DFT results

[RPBE ΔSCF on r2SCAN+rVV10 geometries] Ru(0001)-(2×2) with 0.25 ML of O in hcp sites, surface Ru atom (bonded to 9 Ru, and to N of the adsorbate; 1.2 Å below the adsorbate-free surface's top heavy atom) beside adsorbed atomic N, coverage 0.99 per nm²: Ru 3d5/2 core-electron binding energy (CEBE) from EF on a scale anchored to one measured line = 279.91 eV, ruthenium 3d5/2 core-electron binding energy shift (ΔCEBE) from the same level in the substrate = -0.09 eV